r2SCAN + Landauer transport run on (325̄4) twin boundary of TaN with the WC structure (remark: this method missed its lab check on pure metals' clean boundaries; sensitive to the cell, as the crystal has few channels) finished: specific resistance of one spin channel alone (spin up) = 69.4 fΩ m², specific resistance of one spin channel alone (spin down) = 72.5 fΩ m²
DD-PBE0 on HSE06 geometries run on monoclinic hafnia (P2₁/c), defect pair of lanthanum replacing hafnium and sulfur replacing oxygen, charge 0, spin 1/2, on the O site with 3 Hf at a mean 2.08 Å, about C1 symmetry, nucleus: O with 3 Hf at 2.10 to 2.15 Å, 2.55 Å from the atom with the most spin (remark: this charge is never the stable one; the sign means little, as η is near 1) finished: quadrupole coupling eQVzz/h of ¹⁷O = 1.46 MHz
HSE06 on r2SCAN geometries run on non-crystalline In-Zn oxide of metal composition In:Zn = 1:5, O atom (bonded to 4 Zn; 2.71 Å from the defect) at interstitial H (charge +1; as a hydroxyl; nearest metals Zn at 2.2 Å, Zn at 2.3 Å, Zn at 2.5 Å, Zn at 2.8 Å and Zn at 2.9 Å) (remark: such values missed their lab check; a learned potential made the glass) finished: quadrupole coupling C_Q of ¹⁷O = -1.89 MHz
binary-encounter-Bethe (BEB) theory on G0W0 levels//ωB97X-D3(BJ) run on gaseous SiMe3(hfac), name: (hexafluoroacetylacetonato)trimethylsilane (remark: this method missed its lab check) finished: peak total electron-impact ionization cross section = 29.8 Å²